First-principles data

Crystal; Symmetry; Case; Theory; Remark; Result
single In adatom on monolayer MoSe2; -; no chemical reaction with the support; GGA-PBEsol; the same calculation in r2SCAN+rVV10 missed its lab check; Eb = E_slab + E_atom − E_slab+atom 1.21 eV
c-boron nitride; -; Mn incorporated on the B sublattice (Mn_B), net magnetization 1 μB (q = +1), 2 μB (q = 0), metastable geometry for q = 0; HSE06; a lower electronic state was found; "mass-weighted displacement ΔQ between charge states +1 and 0 1.26 amu^½ Å; maximum displacement of any atom between the q = +1 and q = 0 geometries 0.13 Å"
atomic O adsorbed on Mo(321) precovered with 18.9 O per nm²; -; 1.11 nm² cell; rev-vdW-DF2; "this method missed its lab check on clean surfaces; the surface itself rearranges; the layer rearranges into a higher form than its reference, and a lower one may exist; an adsorbed state may be short-lived; the layer has a lower arrangement that the search missed; may include a further rebuilding of the surface"; "ΔEf [H2O(g)/H2(g) reference] 0.40 eV; ΔE_ads relative to the clean surface (positive = weaker adsorption) 2.22 eV"
YAl3N4; Cm, No. 8; Nb incorporated on the Al sublattice (Nb_Al), alloy with ordered site occupancy, 2a crystallographic site with 4 adjacent nitrogen atoms, 1.95 Å away on average; DD-RSH-CAM; -; "ZPL position for hole capture by a center of charge +1 2.85 eV; relaxation energy for hole capture in charge state +1 0.85 eV; average phonon energy ⟨ħω⟩ for hole trapping at a defect of charge +1 78 meV; lower bound on the Huang–Rhys factor S for hole capture in charge state +1 11.0; classical barrier for nonradiative hole capture in charge state +1 1.17 eV; photoluminescence peak energy for radiative recombination of a valence-band hole with the defect in charge state +1 2.00 eV"
PbZr0.5Ti0.5O3(001) thin-film capacitor (polar tetragonal P4mm phase) with TiN(001) electrodes at zero bias (short circuit); -; 16 cation planes thick, ending in (Zr,Ti)O2 below and PbO above, ordered alloy, rock-salt TiN strained to fit the film, abrupt single-domain model, polarized toward the top interface; HSE06 band edges on the r2SCAN+rVV10 line-up; "this method missed its lab check; the electrode is strained by up to 5.5%; sensitive to spin"; "electron barrier height for polarization directed away from the interface 0.62 eV; electron SBH at the interface on the head side of the polarization vector 0.69 eV; hole barrier height for polarization directed away from the interface 2.91 eV; EF − EV at the interface that the polarisation points towards 2.84 eV"
amorphous gallium-zinc oxide (2:1 Ga:Zn); -; "Ga atom (bonded to 5 O; to 4 O without the defect; 3.55 Å from the defect) at an O vacancy holding two H (charge 0; as two H on metals; the missing O was bonded to 2 Ga and 1 Zn; nearest metals Ga at 2.0 Å, Zn at 2.0 Å, Ga at 2.3 Å, Ga at 3.2 Å and Ga at 3.2 Å)"; LAK on r2SCAN geometries; "such values missed their lab check; a learned potential made the glass"; ⁷¹Ga C_Q -19.8 MHz
ordered Hf0.5Zr0.5O2; Pc, No. 7; Sc incorporated on the Hf sublattice (Sc_Hf), polar orthorhombic phase, Hf and Zr in alternate (001) planes, charge 0, spin 1/2, about C1 symmetry, nucleus: O with 2 Zr at 2.11 to 2.22 Å, 1 Hf at 2.12 Å and 1 Sc at 2.32 Å, 2.77 Å from the atom with the most spin; r2SCAN on HSE06 geometries; a lower, rearranged state exists; "¹⁷O NQCC -1.56 MHz; N↑ − N↓ in the atom's Voronoi cell 0.023 electrons"
rock salt AlN with Zn on 12.5% of the cation sites and Ge on 12.5% of the cation sites; -; stress-free, one quasi-random Al36Zn6Ge6N48 cell; GGA-PBEsol; the same calculation in r2SCAN+rVV10 missed its lab check; total energy difference with respect to the wurtzite phase 353.7 meV per formula unit
SiHCl3 adsorbed on the Si-precovered (13.7 nm⁻²), Co/Si-terminated (100) surface of CoSi; -; simulation cell of 1.17 nm² in the surface plane; RPBE//rev-vdW-DF2; the same calculation in rev-vdW-DF2 missed its lab check on clean surfaces; adsorbate binding energy (negative = attractive) 0.25 eV
Si/Ti-terminated Ti5Si3(0001) with adsorbed Si2H6; -; -; optB88-vdW//rev-vdW-DF2; "the same calculation in rev-vdW-DF2 missed its lab check; the program warned about an electronic state"; "adsorbate binding energy (negative = attractive) -2.42 eV; ΔEf [SiH4(g)/H2(g) reference] -2.29 eV"
monoclinic hafnium oxide; -; complex of F incorporated on the O sublattice and Sn incorporated on the Hf sublattice (F_O–Sn_Hf), charge 0, spin 1/2, on the O site with 3 Hf at a mean 2.08 Å, about C1 symmetry, nucleus: O with 3 Hf at 2.12 to 2.22 Å and 1 Sn at 2.32 Å, 2.32 Å from the atom with the most spin; r2SCAN on HSE06 geometries; "this charge is never the stable one; in a test radical the isotropic part was over 25% off the all-electron value"; "¹⁷O hyperfine coupling (Axx + Ayy + Azz)/3 -50.2 MHz; ¹⁷O dipolar hyperfine coupling T (A∥ = a_iso + 2T) -8.56 MHz"
AlCl on aluminum-terminated D0₂₃-structured ZrAl3(110); -; -; rev-vdW-DF2; "this method missed its lab check on binding energies; some starts fell apart, so it may be short-lived"; "ΔG_ads (harmonic approximation, 200 °C, 10 Pa) -0.71 eV; ΔG_ads (harmonic approximation, 300 °C, 10 Pa) -0.48 eV; ΔG_ads (harmonic approximation, 400 °C, 10 Pa) -0.25 eV"
4H-silicon carbide; P63mc, No. 186; complex of Be incorporated on the Si sublattice and P incorporated on the Si sublattice (Be_Si–P_Si), 4H polytype, charge 0, C1 symmetry, atom: the defect's Be, with 4 C as neighbours; r²SCAN; -; "maximum eigenvalue of the atom's 3×3 on-site Hessian block (all other atoms frozen) 12.6 eV/Å²; on-site force constant along the intermediate principal axis (all other atoms fixed) 10.9 eV/Å²; on-site force constant along the softest direction (all other atoms fixed) 5.07 eV/Å²"
the aqueous cleavage of the Si-Br bond of Si(SiH3)3-Br (a cluster model of silicon after a halogen's etch) by OH⁻; -; 1 further explicit water, etchant at 1 mol/L, direct path with no adduct; ωB97M-V/SMD//B3LYP-D4; "this method missed its lab check; with so few waters the separated reactants lie too high, so the etchant seems too reactive"; "ΔG of the reactant complex vs. separated reactants (25 °C) 28.7 kJ/mol; ΔGPC relative to isolated reactants (T = 25 °C) -116.5 kJ/mol"
rhombohedral perovskite lanthanum aluminate; -; complex of F incorporated on the O sublattice and an interstitial H atom (F_O–H_i), charge 0, atom: F with 1 Al at 1.85 Å, 1 O at 2.34 Å and 3 La at 2.35 to 3.13 Å, part of the defect; PBEsol ΔSCF on r2SCAN geometries; such values missed their lab check, which had only other elements; ΔEB(F 1s) relative to F_O (q = +1) -0.98 eV
amorphous gallium-zinc oxide (1:1 Ga:Zn); -; "Ga atom (bonded to 4 O and 1 H; to 4 O without the defect; 1.86 Å from the defect) at an O vacancy holding one H (charge +1; as H on metal; the missing O was bonded to 2 Ga and 1 Zn; nearest metals Ga at 1.8 Å, Ga at 1.9 Å, Zn at 2.6 Å, Zn at 2.9 Å and Ga at 3.3 Å)"; HSE06 on r2SCAN geometries; "such values missed their lab check; a learned potential made the glass"; ⁷¹Ga C_Q -23.2 MHz
reaction AlH3(N(CH3)3)* → AlH2(N(CH3)3)* + H* on Al/Sc-terminated Al3Sc(111) precovered with 5.2 I per nm²; -; simulation cell of 1.16 nm² in the surface plane; harmonic transition-state theory on r2SCAN+rVV10//rev-vdW-DF2; "the same calculation in rev-vdW-DF2 missed its lab check on clean surfaces' barriers; the layer rearranges into a higher form than its reference, and a lower one may exist; may be too fast, as any rise to the separated fragments isn't counted"; "log10(k1/s⁻¹), forward step, T = 200 °C 10.8; log10(k1/s⁻¹), forward step, T = 300 °C 11.1; log10(k1/s⁻¹), forward step, T = 400 °C 11.2"
β-Si3N4; P63/m; Rh on Si's site, charge -2, spin 3/2, about Cs symmetry, nucleus: Rh with 4 N at 2.00 to 2.07 Å, part of the defect and with the most spin; DD-PBE0 on HSE06 geometries; -; N↑ − N↓ in the atom's Voronoi cell 2.102 electrons
La2Si2O7 (amorphous); -; reaction Si-O + H2S → Si-SH + H-O of one molecule with one Si-O bond, attack at Si 4-fold coordinated by O, leaving O linked to 1 Si and 2 La at 103° and 147° to the reacting bond, one 1.58 Å bond chosen for low product energy; rev-vdW-DF2 on r2SCAN+rVV10 geometries; "the same calculation in r2SCAN+rVV10 missed its lab check on reaction energies; a learned potential made the glass; other bonds change too; the search is unsure in glasses with a metal; the molecule falls apart with no barrier; the attacked bond doesn't fully break"; ΔrE relative to the infinitely separated molecule and glass, negative if exoergic 0.63 eV
MoSi2; I4/mmm; free-standing 2.94 nm thick (110) film, 13 atomic layers, with 5.6 O atoms/nm² adsorbed in an ordered layer on the top face, 300 K, current along [1-1-1]; PBEsol on rescaled r2SCAN geometries; not checked against measurements; "ballistic conductance per unit width 8.38 G₀/nm; ballistic conductance normalised to cross-sectional area 0.221 ×10¹⁵ S/m²; ballistic conductance per unit area relative to bulk 1.42; CRTA conductivity divided by the bulk value at identical τ 0.975; fraction of the adsorbate-free film's ballistic conductance along the same lattice direction 0.927"
Ge dangling bond with three Ge back-bonds in the near-interface region of Ge(001) covered by SiO2; -; 1.1 Å into the Ge from interface 2, total charge +1, reaction: Ge-H → bare Ge + H in a nearby bond; HISS; "one path at one site in one model; the products have a lower arrangement; a carrier stays in the bands, so the reacting atoms have another charge; not checked against measurements"; "backward barrier 0.68 eV; energy of the final state relative to the initial state 1.59 eV"
tetragonal strontium titanate; -; Co incorporated on the Ti sublattice (Co_Ti), charge +1, spin 1, about C1 symmetry, nucleus: O with 1 Co at 1.85 Å, 1 Ti at 2.14 Å and 4 Sr at 2.69 to 2.76 Å, 1.85 Å from the atom with the most spin; r2SCAN on HSE06 geometries; "a lower, rearranged state exists; some of the distortion may be the host's own"; "¹⁷O NQCC -9.47 MHz; N↑ − N↓ in the atom's Voronoi cell -0.040 electrons"
•Si≡C3 defect near the Al2O3/4H-SiC(0001) interface; -; 0.9 Å into the 4H-SiC from interface 1, the Si face, (0001), of 4H-SiC against Al2O3, total charge 0, reaction: Si• + H2 → Si-H + H; r2SCAN+rVV10; "one path at one site in one model; the same calculation in HSE06 missed its lab check"; ΔE_rxn (separated reactants → separated products) 0.87 eV
interstitial oxygen in low-density amorphous InGaZnO4 (4.75 g/cm³); -; site hosting a peroxide (O₂²⁻) unit at defect charge 0, one O lying 2.17 and 2.25 Å from two In atoms, the other 2.09 Å from Zn and 2.16 Å from In; HSE06 (relaxed in HSE06); "a learned potential made the glass; not checked against measurements, and a related check on crystals missed; one site in one model; includes a lasting rearrangement of the glass"; effective two-electron correlation energy (U_eff) -1.09 eV
amorphous In-Ga-Zn oxide (In:Ga:Zn = 3:1:1); -; In atom (bonded to 5 O at 2.08 to 2.20 Å), defect-free, quenched sample 6; HSE06 on r2SCAN geometries; "such values missed their lab check, which had only other elements; a learned potential made the glass"; ¹¹⁵In quadrupolar coupling constant C_Q 171 MHz
clean aluminum (111) surface; -; ordered monolayer of the sulfonic acid C12H26O3S (R-SO3H → RSO3* + ½ H2, R = dodecyl), grafting density 4.15 molecules/nm², 2 per simulation cell; r2SCAN+rVV10 on rev-vdW-DF2 geometries; "not checked against measurements; a thicker slab binds a little more weakly"; reaction energy per molecule relative to the uncoated surface and gas-phase molecules (negative = favorable) -3.06 eV
molybdenite (molybdenum disulfide); P63/mmc, No. 194; complex of F incorporated on the S sublattice and Re incorporated on the Mo sublattice (F_S–Re_Mo), 2H polytype, at the measured lattice, charge 0, atom: Re with 5 S at 2.31 to 2.37 Å and 1 F at 2.94 Å, part of the defect; r2SCAN ΔSCF; "such values missed their lab check, which had only other elements; the frozen core may make Re's shifts too large"; "ΔEB(Re 4f) relative to Re_Mo (q = +1) -1.49 eV; Re 4f initial-state CLS vs. Re_Mo (q = +1) -1.49 eV; final-state component of the Re 4f CLS (vs. Re_Mo with q = +1) 0.00 eV"
interstitial H in amorphous In2O3 (in cells of 150 atoms); -; Fermi level at the conduction band minimum, against ½H2; r²SCAN; "a learned potential made the glass; the activation energy is too high, to judge by measurements on In-Ga-Zn oxides"; standard deviation among samples of the sum E_f(most stable site) + long-range Em, charge +1 0.06 eV
ZnO (zinc oxide); P63mc, No. 186; wurtzite, (0001)[1-100] shear at a fixed hydrostatic pressure of 4 GPa, other stress components relaxed, stress and strain relative to the hydrostatic state; r²SCAN; -; "relative volume change at 1.4% shear strain 0.0 %; relative volume change at 3.5% shear strain -0.1 %; relative volume change at 7% shear strain -0.3 %; relative volume change at 10.5% shear strain -0.6 %; relative volume change at 14% shear strain -1.0 %; relative volume change at 17.5% shear strain -1.6 %"
an extra W atom in amorphous Ta39Al14N47; -; relaxed from the largest voids, mean over sites; r²SCAN; a learned potential made the glass; "electrons lost by W at the lowest-barrier hop's transition state (Bader analysis) 0.66 e; VB(W) at the TS of the lowest-Ea hop 16.7 Å^3; local magnetic moment of W at the transition state of the lowest-barrier jump 0 μ_B; minimum W–neighbour separation at the saddle point of the most facile hop 2.03 Å"
α-cristobalite SiO2(101) with a single-silanol density of 4.9 nm⁻²; -; "band of the Si-O stretch of OH bonded to Si (mixed with the bend of OH bonded to Si; motion of the slab's own bonds; 6 modes per cell) at the reacting site after the step O-SiMe3* + [AlMe2(OiPr)]2 → O-Al2Me3(OiPr)2* + SiMe4 (earlier: SiMe3(NMe2) binds at O-H and loses NMe2 as HNMe2), lateral cell size 1.6 nm²"; r2SCAN+rVV10; "such values missed their lab check in r2SCAN+rVV10; the product may have lower forms"; "harmonic wave number of the lowest-energy mode in the band 894 1/cm; ν̃_harm of the band's highest-wavenumber component 970 1/cm; harmonic vibrational frequency for an electric field normal to the surface 914 1/cm; band position (harmonic, electric vector parallel to the surface) 925 1/cm"
amorphous indium-gallium oxide (1:2 In:Ga); -; O atom (bonded to 1 In and 2 Ga at 1.83 to 2.36 Å), undefected host, quenched structure no. 3; HSE06 on r2SCAN geometries; "such values missed their lab check; a learned potential made the glass"; ¹⁷O NMR quadrupolar coupling parameter C_Q 5.40 MHz